Simulation summary

According to r2SCAN, an In atom (bonded to 5 O; 2.00 Å from the defect) at an O vacancy (charge +2; the missing O was bonded to 1 In and 2 Zn; nearest metals Zn at 2.0 Å, In at 2.0 Å, Zn at 2.1 Å, Ga at 3.5 Å and In at 3.7 Å) in amorphous mixed oxide of indium, gallium and zinc in the atomic proportions 1:2:1 (remark: not checked against measurements; a learned potential made the glass; includes a lasting rearrangement of the glass; without the cell's charged background, about 0.2 eV higher per unit of positive charge; with the core hole its sign may differ) has an initial-state In 1s binding-energy shift (relative to its element's mean in the defect-free film) of 0.53 eV and an initial-state In 1s binding-energy shift (relative to the same atom without the defect) of 0.22 eV.
According to r²SCAN on HSE06 geometries, a substitutional Ti impurity at the Hf site complexed with a substitutional Sr impurity at the Hf site in ordered Hf0.5Zr0.5O2 (space group Pc) (polar orthorhombic phase, Hf and Zr in alternate (001) planes, charge -1, spin 1/2, about C1 symmetry, nucleus: O with 1 O at 2.07 Å, 1 Hf at 2.08 Å, 1 Zr at 2.10 Å and 1 Sr at 2.33 Å, with the most spin) (remark: this charge is never the stable one) has a quadrupole coupling eQVzz/h of ¹⁷O of -8.94 MHz and a net spin on the atom (in its Voronoi cell) of 0.555 electrons.
At the LDA level, the polar Pca2₁ phase of ZrO2 with 3.12 cat.% Al and 3.12 cat.% V (σ = 0, Zr30AlVO64 SQS (one configuration), monodomain, direction 1 = longest axis, direction 3 = +P defined from the fluorite structure) (remark: not checked against measurements) shows a piezoelectric constant e33 of -1.88 C/m², a piezoelectric constant e31 of -1.84 C/m², a piezoelectric constant e32 of -1.98 C/m², a piezoelectric constant e15 of -0.28 C/m² and a piezoelectric constant e24 of 1.00 C/m².
According to r²SCAN+rVV10, polar orthorhombic (Pca21) HfO2 with Al on 12.5% of the cation sites and W on 6.25% of the cation sites (stress-free, one quasi-random Hf26Al4W2O64 cell) (remark: not checked against measurements) has a lattice constant a of 5.257 Å, a lattice constant b of 4.966 Å and a lattice constant c of 5.013 Å.
At the HSE06 on r²SCAN geometries level, an O atom (bonded to 3 In; 3.41 Å from the defect) at interstitial H (charge -1; as H on metal; nearest metals In at 1.8 Å, In at 1.9 Å, In at 3.0 Å, In at 3.4 Å and Zn at 3.7 Å) in amorphous In-Zn oxide (In:Zn = 2:1) (remark: such values missed their lab check; a learned potential made the glass; usually not the lowest form at this charge; includes a lasting rearrangement of the glass) shows a quadrupole coupling C_Q of ¹⁷O of 6.50 MHz.
At the RPBE on r²SCAN geometries level, Sn hopping between interstitial positions in zirconium diboride (space group P6/mmm) (remark: not checked against measurements; a lower path may be missing) shows a migration barrier (within the (001) plane) of 3.45 eV, a upper bound on the migration barrier (in all three dimensions) of 6.30 eV and a migration barrier as a true interstitial, never resting on a host atom's site of 2.12 eV.
At the HSE06 ΔSCF on r²SCAN+rVV10 geometries level, a Cl atom (bonded to Nb; Cl-Nb 2.37 Å) of intact adsorbed NbCl5 on bare α-Al2O3(0001) (coverage 0.73 per nm²) (remark: its lab check passed, but had no case like this; at best metastable, as a reacted form is lower; less sure, as electrons probably drifted into a level that the hole pulls down) shows a core-level Cl 2p3/2 binding energy (from the vacuum level of the adsorbate-free surface, calibrated to one measured line) of 203.42 eV.
According to r2SCAN, a substitutional Ti impurity at the Zn site in zinc blende ZnS (overall spin moment 0 μB when the defect charge is +2, 1 μB when it is +1) (remark: such barriers missed their lab check, and real ones can be far lower) has a Marcus capture barrier (electron capture at charge +2) of 2.01 eV, a classical capture barrier from the configuration-coordinate curves (hole capture at charge +1) of 0.02 eV and a Marcus capture barrier (hole capture at charge +1) of 0.01 eV.
According to r²SCAN + T-matrix and Boltzmann transport, a Zn interstitial defect in aluminum antimonide (neutral point defects, number density 1·10²⁰ cm⁻³) (remark: this method missed its lab check) has a mean phonon-defect scattering rate from the force-constant change alone (0.5 THz) of 0.082 ns⁻¹, a mean phonon-defect scattering rate from the force-constant change alone (1 THz) of 2.1 ns⁻¹, a mean phonon-defect scattering rate from the force-constant change alone (1.5 THz) of 66 ns⁻¹, a mean phonon-defect scattering rate from the force-constant change alone (2 THz) of 59 ns⁻¹ and a mean phonon-defect scattering rate from the force-constant change alone (3 THz) of 26 ns⁻¹.
According to PBEsol, the band of the Hf-O stretch of OH bonded to two Hf (mixed with the Hf-Cl stretch of Cl bonded to Hf; the lower in wavenumber of 2 such; one mode per cell) at the reacting site after the step O-HfCl3* + H2O → O-HfCl2(OH)* + HCl (earlier: HfCl4 binds at O-H and loses Cl as HCl) on amorphous HfO2 with 6.7 OH/nm² (in-plane cell area of 1.2 nm²) (remark: not checked against measurements; one small patch, and a learned potential made the glass; the product may have lower forms; less sure, as it couples to atoms that were held) has an infrared intensity (per cell, field normal to the surface) of 2.8 km/mol.
According to r²SCAN on r²SCAN+rVV10 geometries, the adsorbed product of the step O-GaEt2* + H2O → O-GaEt(OH)* + C2H6 (earlier: GaEt3 binds at O-H and loses Et as C2H6) on hydroxylated rutile SnO2(110), with 4.7 terminal OH and 4.7 bridging OH per nm² (coverage 0.78 per nm²) (remark: the product may have lower forms) has a shift of the vacuum level by the adsorbate (relative to the adsorbate-free surface) of -0.15 eV.
According to r2SCAN, the F-43m SiGe host with vanadium incorporated at 1.56% of the silicon lattice positions (3.7×10²⁰ cm⁻³) (long-range-ordered alloy, regularly spaced neutral dopants, constrained to the pristine r2SCAN cell, no SO coupling) (remark: not checked against measurements) has a Fermi level below the valence band edge (undoped host with as many holes in rigid bands) of 0.190 eV and a density of states at the Fermi level (undoped host with as many holes in rigid bands) of 3e+21 per eV per cm³.
According to DD-PBE0 on HSE06 geometries, a substitutional Os impurity at the Ga site in β-gallium(III) oxide (space group C2/m) (charge +2, spin 3/2, on the Ga site with 6 O at a mean 2.00 Å, about Cs symmetry, nucleus: Ga with 4 O at 1.81 to 1.93 Å, 3.47 Å from the atom with the most spin, mean of 2 alike) has a quadrupole coupling eQVzz/h of ⁶⁹Ga of 29.8 MHz and a net spin on the atom (in its Voronoi cell) of 0.003 electrons.
According to HISS, a substitutional N impurity at the O site in rutile germania (spin magnetic moments of 1 and 0 μB in charge states +4 and +3, respectively, metastable in charge state +3) (remark: it has rearranged away from the named sites; the same atoms are lower as another defect; one charge is never the lowest (negative U)) has a mass-weighted displacement ΔQ between the charge states (+4/+3) of 2.49 amu^½ Å and a largest displacement of an atom between the charge states (+4/+3) of 0.22 Å.
According to HISS, a substitutional Sc impurity at the Si site in disilicon dinitride oxide (space group Cmc21) (overall spin moment 2 μB when the defect charge is +1, 1 μB when it is 0) (remark: from an extrapolated curve; such values missed their lab check) has a relaxation energy (charge +1, from the geometry of charge 0) of 1.04 eV and a Huang Rhys factor (charge +1, from the geometry of charge 0) of 14.
According to LC-ωPBE-D3(BJ)/SMD//B3LYP-D4 with no outer waters, the aqueous conversion of [Ru(C2H6O7P2)(H2O)4] (octahedral, singlet, ligand bound by 2 phosphoryl O, protonated at alcohol O and phosphoryl O ×2) to [Ru(C2H6O7P2)(H2O)5] (octahedral, singlet, ligand bound by 1 phosphoryl O, protonated at alcohol O and phosphoryl O ×2) (balanced by liquid water; ligand, in any protonation state: 1-hydroxyethane-1,1-diphosphonate) (remark: not checked against measurements) has a standard Gibbs energy change at 25 °C of 6.3 kJ/mol.